Computed values

| formula | symmetry | system | functional | remark | result |
|---|---|---|---|---|---|
| ZrTa5Mo6 | Immm | (001)-oriented surface, t_film = 13.6 Å | HSE06 | - | work function φ 4.80 eV |
| YAlSi2 | P-3m1 | (10-11) surface, 6.7 Å film | r2SCAN+SOC | - | density of electronic states g(E) within roughly 0.2 eV on either side of the Fermi level 0.555 states/eV per atom |
| BaGd2CoO5 | Immm | - | HSE06 | - | largest local magnetic moment (spin contribution) 6.931 Bohr magnetons |
| CaGa3Al | I4mm | neutral calcium vacancy, pure-element reservoirs, 25-atom supercell | HSE06 | doubtful: it includes the strain energy of another functional's geometry | formation enthalpy 2.44 eV |